PBEsol gives MgZnCd2O4 (space group Pmmm) a calculated electronic band gap of 0.00 eV.

vdW-DF gives Ba2SrMnO6 (space group Fm-3m) a calculated electronic band gap of 0.00 eV.

HSE06 gives the (010) surface of TaNiGe (space group Pnma) (5.6 Å film) a calculated electronic band gap of 0.00 eV.

LDA predicts that a (100)-oriented Pu2Pd2In surface (space group P4/mbm) (7.4 Å thick film) (remark: not the ground state) has a calculated electronic band gap of 0.00 eV.

HSE06 gives a (010) thin film of La5FeAg2 (slab thickness of about 12 Å, indexed in the ordered cell, La atoms nearest the surface replaced with Ce) a calculated electronic band gap of 0.00 eV.

HSE06 predicts that a (100)-oriented Y2Ag2Sn surface (space group P4/mbm) (7.6 Å thick film) has a calculated electronic band gap of 0.00 eV.

HSE12 gives a (110) thin film of Sc3RuAg2 (slab thickness of about 9 Å, indexed in the ordered cell, Ag atoms nearest the surface replaced with Mg) a calculated electronic band gap of 0.00 eV.

sX-LDA predicts that LaRuSbO6 (space group P312) has a calculated electronic band gap of 1.73 eV.